Calculated properties

1. SrMgTl2Cl6 (R-3): GAM hole conductivity effective mass (directional harmonic mean) 4.988 m0, elastic stiffness c11 38.25 GPa, elastic stiffness c12 26.55 GPa, elastic stiffness c13 19.04 GPa, elastic stiffness c33 35.51 GPa
2. tetragonal Ti3RuZnCd (I4/mmm, #139): MACE-MPA-0 (machine-learned potential) bulk modulus B 121 GPa
3. rhombohedral Zr2AlB6 (R-3m, #166): BEEF-vdW longitudinal sound speed in the polycrystalline material 9.524 km s⁻¹, shear sound speed (polycrystalline) 5.997 km s⁻¹, Debye temperature (elastic) 918.0 K
4. tetragonal SrHfAu2 (P4/mmm, #123): HSE06 volume per atom 23.4 A^3/atom
5. cubic Ca2CuSi (Fm-3m, #225): r2SCAN ΔHf -0.24 eV per atom
6. tetragonal LaCu2HgSi (I4mm, #107): r2SCAN+SOC volume per atom 19.1 A^3/atom
7. orthorhombic BaCdSn (Imm2, #44): PET-OMat-S (machine-learned potential) bulk modulus B 29 GPa
8. rhombohedral YAl3O6 (R-3, #148): TASK electron effective mass m* 1.77 m0
9. tetragonal ordered In0.5Ga0.5Te (I4/mcm, #140), -0.5% uniaxial strain along [100]: BEEF-vdW (remark: without LO-TO splitting) top zone-centre optical mode 214 1/cm
10. tetragonal ordered BaS0.25Se0.75 (P4/mmm, #123): r2SCAN (remark: doubtful) electron effective mass m* 0.43 m0
11. hexagonal SrIr3B2 (P6/mmm, #191): AM05+U volume per atom 13.5 A^3/atom
12. Hf2ZrSeTe5 (P3m1), at 4 GPa: HSE06+D3(BJ) volume per atom 25.0 A^3/atom
13. cubic MgPt6Pd (Fm-3m, #225): EAM (force field) lowest ω_opt(Γ) (< 0 if imaginary) 59.33 1/cm
14. orthorhombic Ti3W (Amm2, #38): WC (remark: doubtful: it includes the strain energy of another functional's geometry) ΔHf 0.03 eV per atom
15. trigonal Mg2Hg4STe5 (P3m1, #156): PBEsol ΔHf -0.38 eV per atom
16. tetragonal TaTiPd2 (P4mm, #99): r2SCAN (remark: without LO-TO splitting) top zone-centre optical mode 268 1/cm
17. trigonal HfTi2SnC4 (P3m1, #156): PET-OMat-S (machine-learned potential) bulk modulus B 145 GPa
18. monoclinic CsRbThSrS4 (P2/m, #10): PBEsol εs 11.0
19. tetragonal Fe4Ir (I4/m, #87), +3% uniaxial strain along [110], other dimensions held: SevenNet-0 (machine-learned potential) lowest ω_opt(Γ) (< 0 if imaginary) 104.2 1/cm
20. trigonal In2SnGeTe6 (P31m, #157): r2SCAN+D3(BJ) electron effective mass m* 0.15 m0
21. orthorhombic BaPbZr2O6 (Imm2, #44): r2SCAN calculated energy band gap 3.95 eV
22. rhombohedral Ir3Pd (R-3m, #166): MACE-MPA-0 (machine-learned potential) ΔHf 0.04 eV per atom
23. rhombohedral aluminum monosulfide (R-3m, #166): r2SCAN+D3(BJ) calculated energy band gap 1.67 eV
24. D019 WCo3 (P63/mmc, #194), -1.5% biaxial strain in the (10-10) plane: optB88-vdW total magnetic moment per atom 0.21 Bohr magnetons per atom
25. TiV2Ir (P42/mmc): TASK calculated energy band gap 0.00 eV
26. CaMg2S3 (Immm): MACE-MPA-0 (machine-learned potential) lowest ω_opt(Γ) (< 0 if imaginary) 118.5 1/cm
27. tetragonal gallium(III) sulfide (I41md, #109): r2SCAN lattice constant a 6.778 Å, lattice constant c 10.64 Å, mass density 3.201 g/cm^3; vs observed: Ga2S3 (Cc): density 3.65 g/cm³ (298 K)
28. hexagonal Nb3Co2In3 (P-62m, #189): HSE06 ΔHf -0.07 eV per atom
29. rhombohedral Ge5S2Se2Te (R3m, #160): PBEsol elastic stiffness c13 30.00 GPa, elastic stiffness c33 56.71 GPa, elastic stiffness c44 37.28 GPa, Poisson's ratio (Voigt–Reuss–Hill average) 0.242, longitudinal sound speed in the polycrystalline material 4.055 km s⁻¹, shear sound speed (polycrystalline) 2.365 km s⁻¹
30. La3AuS6 (P-1), -3.6% biaxial strain in the (001) plane, other dimensions held: PET-OMat-S (machine-learned potential) (remark: without LO-TO splitting) top zone-centre optical mode 363 1/cm
31. orthorhombic SrCaPt2Ge6 (Amm2, #38): PBEsol DOS within ~0.2 eV of EF 0.309 states/eV per atom, modulus of rigidity (Hill average) 32.16 GPa, Hill-averaged Young's modulus 86.34 GPa, Poisson's ratio (Voigt–Reuss–Hill average) 0.342, longitudinal sound speed in the polycrystalline material 4.107 km s⁻¹, shear sound speed (polycrystalline) 2.011 km s⁻¹
32. Mg2BeHgTe4 (P-42m): LDA (remark: doubtful: it includes the strain energy of another functional's geometry) ΔHf -0.50 eV per atom